Computed values

With HSE06 hybrid DFT, we obtain for an oxygen–beryllium defect pair (O_C–Be_C) in cubic diamond (carbon) (charge +1, spin 1/2, about Cs symmetry, nucleus: C with 3 C at 1.50 to 1.51 Å and 1 Be at 1.75 Å, with the most spin) an isotropic ¹³C hyperfine coupling a of 70.7 MHz, an axial ¹³C hyperfine coupling b (A∥ = a + 2b) of 39.7 MHz, a net spin on the atom (in its Voronoi cell) of 0.320 electrons, a net s spin on the atom (in its PAW sphere) of 0.017 electrons and a net p spin on the atom (in its PAW sphere) of 0.214 electrons.